DFT (r2SCAN) predicts that Ga2MoO6 (P42/mnm) has a nearest neighbours (Mo–O) of 1.91 Å and a nearest neighbours (Ga–O) of 1.95 Å. DFT (r2SCAN) predicts that CaPdB2O6 (R-3, no. 148) has a nearest neighbours (B–O) of 1.37 Å, a nearest neighbours (Pd–O) of 2.00 Å and a nearest neighbours (Ca–O) of 2.35 Å. DFT (r2SCAN) gives AgHf2(PO4)3 (R-3c) a nearest neighbours (P–O) of 1.53 Å, a nearest neighbours (Hf–O) of 2.04 Å and a nearest neighbours (Ag–O) of 2.57 Å. DFT (r2SCAN) predicts that Cu2MgP2O8 (P1, no. 1) has a nearest neighbours (P–O) of 1.51 Å, a nearest neighbours (Cu–O) of 1.91 Å and a nearest neighbours (Mg–O) of 1.99 Å. DFT (r2SCAN) gives NaLaMgWO6 (C2/m) a nearest neighbours (W–O) of 1.81 Å, a nearest neighbours (Mg–O) of 2.04 Å, a nearest neighbours (La–O) of 2.47 Å and a nearest neighbours (Na–O) of 2.51 Å. r2SCAN+U predicts that cobalt iron chromium oxide (CoFeCrO4) (Imma, no. 74) has a nearest neighbours (Fe–O) of 1.88 Å, a nearest neighbours (Cr–O) of 1.98 Å and a nearest neighbours (Co–O) of 2.06 Å. DFT (r2SCAN) gives zirconium germanide (Zr5Ge4) (P41212, no. 92) a nearest neighbours (Zr–Ge) of 2.66 Å and a nearest neighbours (Ge–Ge) of 2.71 Å. r2SCAN+U predicts that FeYTeO6 (P-31c, no. 163) has a nearest neighbours (Te–O) of 1.92 Å, a nearest neighbours (Fe–O) of 2.02 Å and a nearest neighbours (Y–O) of 2.30 Å. DFT (r2SCAN) gives TiBaOF4 (Pbcm, no. 57) a nearest neighbours (Ti–F) of 1.85 Å, a nearest neighbours (Ti–O) of 1.85 Å and a nearest neighbours (Ba–F) of 2.68 Å. r2SCAN+rVV10 predicts that palladium tin selenide (PdSnSe3) (C2/m, no. 12) has a nearest neighbours (Pd–Se) of 2.47 Å and a nearest neighbours (Sn–Se) of 2.53 Å. DFT (r2SCAN) gives strontium beryllium oxide (SrBe3O4) (P-62c, no. 190) a nearest neighbours (Be–O) of 1.53 Å and a nearest neighbours (Sr–O) of 2.65 Å. DFT (r2SCAN) gives Ba2Zr6O13 (C2/m) a nearest neighbours (Zr–O) of 1.95 Å and a nearest neighbours (Ba–O) of 2.82 Å. DFT (r2SCAN) predicts that GaCu2SeS2 (Cc, no. 9) has a nearest neighbours (Cu–S) of 2.26 Å, a nearest neighbours (Ga–S) of 2.27 Å and a nearest neighbours (Ga–Se) of 2.43 Å. DFT (r2SCAN) predicts that hafnium diarsenide (Pnma, no. 62) has a nearest neighbours (As–As) of 2.56 Å and a nearest neighbours (Hf–As) of 2.76 Å. r2SCAN+rVV10 predicts that ordered Cd0.6Zn0.4Te0.2Se0.8 (Imm2, no. 44) has a nearest neighbours (Zn–Se) of 2.44 Å, a nearest neighbours (Cd–Se) of 2.64 Å and a nearest neighbours (Cd–Te) of 2.77 Å. r2SCAN+U+rVV10 predicts that Fe(H2PO4)2·2H2O (P21/c, no. 14) has a nearest neighbours (H–O) of 0.99 Å, a nearest neighbours (P–O) of 1.51 Å and a nearest neighbours (Fe–O) of 2.11 Å. r2SCAN+rVV10 gives barium yttrium copper selenide (BaYCuSe3) (Cmcm, no. 63) a nearest neighbours (Cu–Se) of 2.45 Å, a nearest neighbours (Y–Se) of 2.81 Å and a nearest neighbours (Ba–Se) of 3.23 Å. r2SCAN+U gives Sr3Co2O4Cl2 (I4/mmm) a nearest neighbours (Co–O) of 2.01 Å, a nearest neighbours (Sr–O) of 2.60 Å and a nearest neighbours (Co–Cl) of 2.85 Å. r2SCAN+rVV10 gives SnB2O3F2 (P31m, no. 157) a nearest neighbours (B–F) of 1.42 Å, a nearest neighbours (B–O) of 1.47 Å and a nearest neighbours (Sn–O) of 2.27 Å. r2SCAN+rVV10 gives NiC6N2H4Br2 (Pmc21, no. 26) a nearest neighbours (C–H) of 1.08 Å, a nearest neighbours (C–N) of 1.15 Å, a nearest neighbours (C–C) of 1.38 Å, a nearest neighbours (Ni–N) of 1.97 Å and a nearest neighbours (Ni–Br) of 2.56 Å. DFT (r2SCAN) predicts that AlSrSiN3 (P21, no. 4) has a nearest neighbours (Si–N) of 1.71 Å, a nearest neighbours (Al–N) of 1.85 Å and a nearest neighbours (Sr–N) of 2.63 Å. r2SCAN+U gives zinc chromium fluoride (ZnCrF6) (R-3, no. 148) a nearest neighbours (Cr–F) of 1.83 Å and a nearest neighbours (Zn–F) of 2.02 Å. r2SCAN+rVV10 predicts that Ta2NiSe5 (Cmcm) has a nearest neighbours (Ni–Se) of 2.33 Å and a nearest neighbours (Ta–Se) of 2.55 Å. r2SCAN+rVV10 gives ordered Mg0.2Zn0.8Te (P3m1, no. 156) a nearest neighbours (Zn–Te) of 2.63 Å and a nearest neighbours (Mg–Te) of 2.72 Å.